First-principles data

compound; system; functional; r_min(P–Ru) measured from the solute [angstrom]; Bader charge of the phosphorus solute [e]; Voronoi cell volume of the P solute [Å³]
P impurity at the Σ7 (21-30)[0001] symmetric tilt grain boundary in hexagonal close-packed Ru; most stable site, one solute atom per 0.61 nm²; r²SCAN; 2.30; -0.31; 12.9